With MACE-MPA-0 (machine-learned potential), we obtain for tetragonal Ti₃Au₅ [P4/mmm, no. 123] a shear modulus (Hill average) of 39.98 GPa, a Young's modulus (Hill average) of 110.6 GPa, an elastic constant C11 of 178.6 GPa, an elastic constant C12 of 168.3 GPa, an elastic constant C13 of 126.9 GPa and an elastic constant C33 of 219.8 GPa. With HSEsol, we obtain for a (110) slab of tetragonal Ag₅Al₂ [I4/mmm, no. 139] (8.7 Å film) (remark: doubtful: it includes the strain energy of another functional's geometry) a surface energy of 1.1 J/m². Calculations on LaAlO [P4/nmm] with DFT-PBEsol yield a density of states within about 0.4 eV of the Fermi level of 0.468 states/eV per atom. With WC, we obtain for a neutral zinc-on-cadmium antisite (Zn_Cd) (site 1 of 3) in monoclinic ordered Cd₀.₇₅Zn₀.₂₅Se₀.₇₅Te₀.₂₅ [Pm, no. 6] (32-atom cell) a theoretical widest gap near the Fermi level of 0.606 eV and a theoretical gap between filled and empty levels of 0.606 eV.